Computed values

Q: What does Stillinger-Weber (force field) give for Hg8SeTe7 (Pmm2) (+2.4% biaxial strain in the (001) plane, other dimensions held)?
A: The strain energy per atom is 10.70 meV per atom and the mean in-plane normal stress in the tension-positive convention is 2.077 GPa.